Simulation summary

At the r2SCAN+rVV10 level, InGaP$_{2}$ (112) [P$\bar{4}$m2] [zincblende (110)] on a Ga$_{7}$Te$_{10}$ (01$\bar{1}$2) [R32] substrate shows a work of separation of 0.68 J/m², a shortest distance across of 2.30 Å and an interface dipole of -0.03 eV.

At the r2SCAN+rVV10 level, NiSb (10$\bar{1}$0) [P6$_{3}$/mmc] on a ScAuSn (110) [F$\bar{4}$3m] substrate (remark: this method failed a lab check: work of separation) shows a work of separation of 1.55 J/m².

At the r2SCAN+rVV10 level, Cmc21 Ge2ON2(010) on R-3c TeO3(10-11) shows a work of separation of 2.56 J/m², a shortest distance across of 1.41 Å and an interface dipole of -0.81 eV.

At the r2SCAN+rVV10 level, F-43m CdS(100) on Pbam PbZrO3(001) shows a work of separation of 1.02 J/m², a shortest distance across of 2.18 Å and an interface dipole of -0.02 eV.

According to r2SCAN+rVV10, SiGe (110) [F$\bar{4}$3m] on a Si$_{3}$Ge (112) [P$\bar{4}$m2] [diamond structure (110)] substrate has a work of separation of 3.32 J/m², a shortest distance across of 2.35 Å and an interface dipole of 0.14 eV.

According to r2SCAN+rVV10, Ge (110) [Fd$\bar{3}$m] on an AlAs (110) [F$\bar{4}$3m] substrate has a work of separation of 2.11 J/m², a shortest distance across of 2.47 Å and an interface dipole of 0.29 eV.

At the r2SCAN+rVV10 level, Fm-3m YH2(110) on Pnna BiNbO4(010) (remark: this method failed a lab check: work of separation) shows a work of separation of 1.83 J/m².

At the r2SCAN+rVV10 level, Zr (0001) [P6$_{3}$/mmc] on a CdSnAs$_{2}$ (110) [I$\bar{4}$2d] substrate (remark: this method failed a lab check: work of separation) shows a work of separation of 2.60 J/m².